Task: estimate the vdW-DF result for tetragonal Sr₂PtCd₃Ga₄ (No. 115).
Answer: computed band gap 0.0 eV